Q: What does PBE give for Tl2BaTe2O8 (R-3m)?
A: The magnetic moment is 0.0 μB per atom.

Q: What does r2SCAN give for Si2O(PO4)2 (C2/m)?
A: The volume is 14 Å³ per atom.

Task: estimate the r2SCAN result for RbBiHf2O6 (R3).
Answer: static dielectric constant 37

Task: estimate the r2SCAN result for BaSrCd (I4mm).
Answer: formation energy -0.2 eV per atom